Pd4Au5 (Immm), (010) slab, 8.5 Å thick; mTASK; calculated band gap 0.00 eV
MgCd3Zn2Te2S4 (Cm); HSE; calculated band gap 1.63 eV
HfZrTi2O8 (P422); TPSS; calculated band gap 3.22 eV
Mg2Hg2Pb3GeAs8 (C2); GAM; calculated band gap 0.00 eV